Computed values

r2SCAN+rVV10 gives WCl5 on clean Rh(111) (molecular adsorption, coverage 1.01 nm⁻²) (remark: the clean slab may have lower forms; at best metastable, as a reacted form is lower in r2SCAN+rVV10) a shortest W_ads–Rh_surf bond distance of 2.44 Å, a shortest Cl_ads–Rh_surf bond distance of 2.37 Å and a largest change in d(W–Cl) from the free to the adsorbed molecule of 0.312 Å.